First-principles data

PBE0-D3(BJ)//ωB97X-D3(BJ) run on the gas-phase abstraction B(CH3)3 + NH2 → B(CH2)(CH3)2 + NH3 finished: reaction enthalpy at 298 K = -45.2 kJ/mol